PbIn9Ag2 (C2/m), far pair
functional: DFT-r2SCAN
shortest Pb···Pb pair distance d_min: 3.644 angstrom

Ga9Al16Pb2P18As9 (Cm), far pair
functional: DFT-PBEsol
shortest Pb···Pb pair distance d_min: 6.803 angstrom

Ru8PbB9 (R3m), close pair
functional: DFT-r2SCAN
shortest Pb···Pb pair distance d_min: 2.800 angstrom

Li8PbNa7S8 (Cm), far pair
functional: DFT-HSE06
shortest Pb···Pb pair distance d_min: 5.176 angstrom

Al4PbTi11O2 (Pm), close pair
functional: DFT-r2SCAN
shortest Pb···Pb pair distance d_min: 3.009 angstrom

PbSn5SiO8 (P-4m2), middle pair
functional: DFT-HSE06
shortest Pb···Pb pair distance d_min: 4.993 angstrom

Mg5PbNb2Ir8 (Cmmm), middle pair
functional: DFT-r2SCAN
shortest Pb···Pb pair distance d_min: 4.436 angstrom

Nb2PbLi5O8 (P2), close pair
functional: DFT-r2SCAN
remark: doubtful: a label or description may not fit the structure that was computed
shortest Pb···Pb pair distance d_min: 3.036 angstrom

Sr4Pt2Cu6PbAs7 (Cm), far pair
functional: DFT-r2SCAN
shortest Pb···Pb pair distance d_min: 6.276 angstrom